Calculated properties

Calculations on a surface Cu atom (bonded to O, and to N of the adsorbate; 0.4 Å below the adsorbate-free surface's top heavy atom) beside reacted SiH3(NiPr2) (split into C6H16NSi (on Cu and O) and H (on Cu)) on clean (111) surface of Cu2O (adsorbed at a surface density of 0.81 × 10¹⁴ per cm²) with r2SCAN on r2SCAN+rVV10 geometries (remark: another termination may be more stable; the surface is metastable, as it has a lower form; includes a rearrangement of the slab; other products may be lower) yield a Bader charge of Cu (ground state) of 0.54 e and a Bader charge of Cu (with the core hole, counting its charge) of 1.11 e.
With RPBE, we obtain for an ordered alloy with copper at a site fraction x = 1/16 on the ruthenium sublattice of Ru (ruthenium) (space group P63/mmc, #194) (charge-neutral Ru15Cu cell with P-6m2 symmetry, under [0001] uniaxial tensile stress, remaining stresses zero) a true tensile stress (at 15% tensile strain) of 29.3 GPa and a true tensile stress (at 17.5% tensile strain) of 28.8 GPa.
With G0W0@ωB97X-D3(BJ)//ωB97X-D3(BJ), we obtain for gaseous PtO2 (name: platinum dioxide) (remark: not checked against measurements) a binding energy of occupied level 1 (counted from the highest, with levels of like energy grouped) of 11.3 eV, a binding energy of occupied level 2 (counted from the highest, with levels of like energy grouped) of 13.3 eV, a binding energy of occupied level 3 (counted from the highest, with levels of like energy grouped) of 13.3 eV, a binding energy of occupied level 4 (counted from the highest, with levels of like energy grouped) of 13.5 eV, a binding energy of occupied level 5 (counted from the highest, with levels of like energy grouped) of 16.6 eV and a binding energy of occupied level 6 (counted from the highest, with levels of like energy grouped) of 17.6 eV.
With r2SCAN + one-dimensional multiphonon theory with HSE06 coupling, we obtain for N on O's site next to a vacancy of Zn in InGaZnO4 (space group P2/m) (with its cations ordered, on the O site with 3 In + 1 Zn neighbours at a mean 2.12 Å, and after taking an electron on the O site with 2 Ga + 2 Zn neighbours at a mean 1.99 Å, net spin 0 μB at charge +3 and 1 μB at charge +2) (remark: it has rearranged away from the named sites; the same atoms are lower as another defect; from an extrapolated curve; other routes probably dominate; such values missed their lab check badly, and real capture can be far faster) a direct multiphonon capture cross-section at 300 K (electron capture at charge +3) of 7.5e-15 cm².
Calculations on the product complex of the gas-phase protolysis Ir(CH2CHCHCH2)Cp + N2H4 → Ir(CH2CHCHCH2)(NH2NH) + CpH (spin singlet) with ωB97X-D3(BJ) yield a H-C distance (bond that the reaction forms) of 1.10 Å and a H-C Mayer bond order (bond that the reaction forms) of 0.91.
Calculations on SiCl4/Si-terminated Mo3Si(110) with an O precoverage of 8.9 nm⁻² (slab cell with a surface area of 1.35 nm²) with r2SCAN+rVV10//rev-vdW-DF2 (remark: the same calculation in rev-vdW-DF2 missed its lab check on clean surfaces; the layer has a lower arrangement that the search missed) yield an adsorption energy (negative if bound) of -0.52 eV and a change in adsorption energy from the clean surface (positive if weaker) of -0.04 eV.
Calculations on the boron–boron complex (B_C–B_C) in 3C-silicon carbide (space group F-43m, #216) (3C polytype, charge +1, spin 1/2, about Cs symmetry, nucleus: C with 4 Si at 1.85 to 1.89 Å, 3.01 Å from the atom with the most spin) with r2SCAN on HSE06 geometries (remark: probably depends on the cell's size) yield a net spin on the atom (in its Voronoi cell) of 0.034 electrons.
Calculations on an In atom (bonded to 6 O at 2.16 to 2.33 Å) in amorphous In-Zn-O with In:Zn = 2:1 (pristine, quenched model 8) with DFT (r2SCAN) (remark: such values missed their lab check, which had only other elements; a learned potential made the glass) yield a quadrupole coupling C_Q of ¹¹⁵In of 191 MHz and a field-gradient asymmetry η of 0.30.
Calculations on the boron–vacancy pair (B_Ge–V_Ge) in diamond-cubic germanium (total magnetic moment 1 μB for q = -2 and 0 μB for q = -3) with r2SCAN + one-dimensional multiphonon theory with HSE06 coupling (remark: the pair isn't bound at some charges; less sure for a partly filled level; depends on the cell's size; one charge would lose its carrier to a band; other routes probably dominate; such values missed their lab check badly, and real capture can be far faster) yield a direct multiphonon capture cross-section at 300 K (electron capture at charge -2) of 2.3e-19 cm².
With DFT (r2SCAN), we obtain for nickel substituting for aluminum in cubic AlGa7As8 (space group F-43m, #216) (chemically ordered alloy) a distance from the Ni atom to its nearest neighbour, As (charge 0) of 2.34 Å, a displacement of the Ni atom from the lattice site (charge 0) of 0.05 Å, a distance from the Ni atom to its nearest neighbour, As (charge -1) of 2.33 Å, a displacement of the Ni atom from the lattice site (charge -1) of 0.07 Å, a distance from the Ni atom to its nearest neighbour, As (charge -2) of 2.29 Å and a displacement of the Ni atom from the lattice site (charge -2) of 0.07 Å.
With LAK with a full core hole on r2SCAN geometries, we obtain for the O atom (of those within 4 Å) whose 1s level changes most at an O vacancy (charge 0) in amorphous In-Ga oxide (In:Ga = 3:1) (remark: such values missed their lab check; a learned potential made the glass; some sites may ionize in a larger cell; some sites aren't minima in HSE06; some sites include a lasting rearrangement of the glass) a centroid of the O K-edge absorption (over 528 to 548 eV, with 1 eV broadening, calibrated to ZnO's measured peak, highest of 28 sites) of 539.16 eV, a scatter (1σ) of the centroid of the O K-edge absorption (over 28 sites) of 0.36 eV, a centroid of the O K-edge absorption (over 528 to 548 eV, with 1 eV broadening, calibrated to ZnO's measured peak, mean over the 10 sites where it's bonded to 2 In and 1 Ga) of 538.34 eV, a centroid of the O K-edge absorption (over 528 to 548 eV, with 1 eV broadening, calibrated to ZnO's measured peak, mean over the 3 sites where it's bonded to 2 In and 2 Ga) of 538.54 eV and a centroid of the O K-edge absorption (over 528 to 548 eV, with 1 eV broadening, calibrated to ZnO's measured peak, mean over the 3 sites where it's bonded to 3 In and 1 Ga) of 538.15 eV.
Calculations on I trapped at a vacancy of Ir in IrO2 (space group P42/mnm) (I next to 6 O, including the vacancy's formation, I taken from I2 gas, removed Ir referred to the pure element) with PBEsol on rescaled r2SCAN geometries (remark: not checked against measurements) yield a solution energy (without zero-point energy) of 3.23 eV and a solution energy (with zero-point energy from r2SCAN) of 3.26 eV.
Calculations on iridium substituting for aluminum in cubic Al4Sb3As (space group P-43m, #215) (chemically ordered alloy) with r2SCAN+rVV10 with HSE06 band edges (remark: a lower state may be missing) yield a zero phonon line (electron capture at charge +1) of 0.90 eV, a relaxation energy (electron capture at charge +1) of 0.13 eV, a mean phonon energy (electron capture at charge +1) of 26 meV, a lower bound on the Huang Rhys factor (electron capture at charge +1) of 4.9, a classical barrier to nonradiative capture (electron capture at charge +1) of 1.19 eV and an emission width at 300 K (electron capture at charge +1) of 0.20 eV.
With RPBE, we obtain for a single F adatom on the Ag(110) surface (remark: the same calculation in r2SCAN+rVV10 missed its lab check on barriers) a hopping diffusion barrier in the easiest direction of 0.136 eV.
Calculations on Si–Si bond rupture on H₂O attack in aqueous medium (silicon represented by the cluster SiF3–SiH2F) (+3 explicit H2O, pure H2O, associative) with ωB97M-V/SMD//B3LYP-D4 (remark: this method missed its lab check) yield an electronic energy of the reactant complex relative to the separated reactants of -45.7 kJ/mol, an electronic energy of the first transition state relative to the separated reactants (Si-O forms and H transfer) of -4.7 kJ/mol, an electronic energy of the intermediate relative to the separated reactants (adduct) of -55.9 kJ/mol, an electronic energy of the second transition state relative to the separated reactants (Si-Si breaks and 3 H transfers) of 33.2 kJ/mol and an electronic energy of the product complex relative to the separated reactants of -144.8 kJ/mol.
With HSE06-D3(BJ)//r2SCAN+rVV10, we obtain for the reaction Si-H* + W(NtBu)2(NMe2)2 → Si-NMe2* + WH(NtBu)2(NMe2) (ligand's swap with surface hydrogen) on Si(100)-(2×1), with one H on each dimer atom (1.18 nm² cell) (remark: not checked against measurements) an activation barrier (from the adsorbed state) of 0.94 eV, a transition-state energy (relative to the separated reactants) of 0.01 eV, a reverse barrier (from the adsorbed products) of 0.72 eV and an overall barrier (largest rise from any state to a later one, desorption included) of 1.00 eV.
With RPBE + harmonic transition-state theory on rescaled r2SCAN geometries and vibrations, we obtain for an added chlorine atom in amorphous TiSi (ensemble average over cells, tunneling effects ignored) (remark: not checked against measurements; a site's energy may be too low, if the glass itself settled; a most stable site has a host atom moved to another place, and a lower one may have been missed; one hop may have a higher saddle; a saddle's energy may be too low, if the glass itself settled; an unconverged hop may be higher; for H in metallic glasses such barriers are mostly above the measured ones; a learned potential made the glass; may be off by several orders of magnitude) a log10 of the diffusivity in m²/s (25 °C) of -48.2, a log10 of the diffusivity in m²/s (100 °C) of -39.9 and a log10 of the diffusivity in m²/s (400 °C) of -25.3.
With DFT (r2SCAN), we obtain for Ti replacing Cu at the coincident-site interface formed by Al-terminated θ-CuAl2(001) and O-terminated α-quartz SiO2(0001) (one solute atom per 1.08 nm², with SiO2 strained 3.5% and -0.4% to fit a 3:5 surface-cell match at 15° rotation) (remark: not checked against measurements; an idealized interface, with no sites tried inside the SiO2; the partner has distorted) a segregation energy from a substitutional site in bulk CuAl2 (negative if bound) (most stable site) of -1.06 eV.
Calculations on the germanium–hafnium complex (Ge_Y–Hf_Y) in cubic yttrium oxide (energetically preferred configuration in each charge state) with hybrid DFT (HSE06) (remark: its two charges lie on unlike sites or axes; not checked against measurements) yield a transition level above valence band (0/-1) of 4.82 eV, a pressure coefficient of the transition level's height above the valence band (0/-1) of 29 meV/GPa and a pressure coefficient of the transition level's depth below the conduction band (0/-1) of 0 meV/GPa.
With RPBE//rev-vdW-DF2, we obtain for *CH3CH2I → *C2H5 + *I over Cu(111) (remark: a structure isn't fully relaxed) an energy of the transition state relative to the gas-phase reactant of 0.65 eV.
With PBEsol ΔSCF on HSE06 geometries, we obtain for an N atom (bonded to 2 Si at 1.63 to 1.65 Å with an angle of 118°; 2.8 Å from the defect's centre; 3.5 Å into the amorphous Si3N4 from the interface at the Ga face (0001) of GaN) at an N vacancy (charge 0; spin moment 1 μB; 5.1 Å into the amorphous Si3N4 from the interface at the Ga face (0001) of GaN) in a stack of Si3N4 on the polar faces of GaN (remark: atoms' shifts narrowly missed their lab check; one small model of the interface; the mean of any spin-split line; includes a wider rearrangement of the stack; atoms move off their sites; a lower structure may be missing; includes this model's interface dipole) a core-level N 1s binding-energy shift (relative to the mean line inside the GaN without the defect) of -1.78 eV.
With HISS, we obtain for interstitial H in amorphous In-Ga-Zn oxide (In:Ga:Zn = 2:1:3) (162-atom sample no. 1) (remark: a learned potential made the glass; the activation energy is too high, to judge by measurements) a long-range migration barrier from the deepest site (charge +1) of 1.42 eV.
With optB86b-vdW, we obtain for 3L-MoS2 in the AbA/BcB/CaC configuration (sites labeled bottom to top, uppercase for anions and lowercase for cations) (remark: not checked against measurements; this method probably binds layers somewhat too strongly) an interlayer binding energy (per interface) of 25.18 meV/Å².
Calculations on sodium diffusion by exchange with a vacancy in cubic ZrC (zirconium carbide) (space group Fm-3m, #225) (substitutional on the Zr site, paired with V_Zr) with DFT (r2SCAN) yield a Bader charge of Na (at the transition state) of 0.80 e, a magnetic moment of Na (at the transition state) of 0 μB, a relaxation volume (at the transition state) of 10.5 Å³ and a shortest Na-C distance (at the transition state) of 2.32 Å.